{"formula": "amorphous InGaZnO4 of low density (5.53 g/cm³)", "case": "O atom (bonded to 2 In and 1 Zn; 3.09 Å from the defect) at an O vacancy (charge +2; the missing O was bonded to 3 In and 1 Zn; nearest metals In at 2.2 Å, In at 2.4 Å, In at 2.8 Å, In at 3.3 Å and Zn at 3.5 Å)", "xc": "LAK on r²SCAN geometries", "remark": "such values missed their lab check; a learned potential made the glass; includes a lasting rearrangement of the glass", "nuclear quadrupole coupling constant C_Q of ¹⁷O [MHz]": 5.13}
{"formula": "elementary step Al(CH3)2Cl* → Al(CH3)2* + Cl* on the Al-terminated (001) surface of θ-phase CuAl2 at a preadsorbed N coverage of 10.9 nm⁻²", "case": "1.46 nm² cell", "xc": "optB88-vdW//rev-vdW-DF2", "remark": "the same calculation in rev-vdW-DF2 missed its lab check on clean surfaces' barriers; the surface itself rearranges; may include a further rebuilding of the surface", "intrinsic activation energy of the surface step, from the adsorbed reactant [eV]": 0.87, "E_TS − E(separately adsorbed products) [eV]": 0.12}
{"formula": "rutile SnO2", "sg": "P42/mnm", "case": "As on O's site", "xc": "HSE06", "remark": "a further charge may be stable; a lower state may be missing; not checked against measurements", "lowest stable charge state q [e]": 0.00}
{"formula": "isolated system of one neutral arsenic atom and one neutral niobium atom", "case": "lowest electronic state found, relative to the separate atoms", "xc": "scalar-relativistic ωB97M-V", "remark": "not checked against measurements", "pair potential V(r) at r = 0.7 Å [eV]": 636.1, "pair potential V(r) at r = 0.8 Å [eV]": 386.6, "pair potential V(r) at r = 0.9 Å [eV]": 245.8, "pair potential V(r) at r = 1 Å [eV]": 159.3, "pair potential V(r) at r = 1.1 Å [eV]": 103.9, "pair potential V(r) at r = 1.2 Å [eV]": 67.84}
{"formula": "gas-phase dissociative ionization e⁻ + GeH(NMe2) → Ge(NMe2)⁺ + H + 2 e⁻", "xc": "PBE0-D3(BJ)//ωB97X-D3(BJ)", "remark": "not checked against measurements", "thermodynamic energy threshold E_thr at 0 K [eV]": 9.33}
{"formula": "α-quartz O2Si", "sg": "P3221", "case": "C_O–Ge_Si complex, charge 0, spin 1, about C1 symmetry, nucleus: O with 2 Si at 1.61 Å, 3.22 Å from the atom with the most spin", "xc": "r²SCAN on HSE06 geometries", "¹⁷O quadrupole coupling constant [MHz]": -5.21, "integrated spin magnetization in the atom's Voronoi volume [electrons]": 0.015}
{"formula": "the gas-phase dissociative electron attachment e⁻ + Mg(CF3)2 → Mg(CF3)⁻ + CF3", "xc": "B2GP-PLYP-D3(BJ)//ωB97X-D3(BJ)", "remark": "not checked against measurements", "thermodynamic energy threshold E_thr at 0 K [eV]": 1.18}
{"formula": "single W atom on free-standing ML 1H-MoTe2 with one empty Te column", "case": "where it lands, in a periodic sheet of 61 atoms", "xc": "HSE06+rVV10 on r²SCAN+rVV10 geometries", "HOMO energy relative to the vacuum level on the atom's side [eV]": -5.04, "E_LUMO − E_vac (atom side) [eV]": -4.09}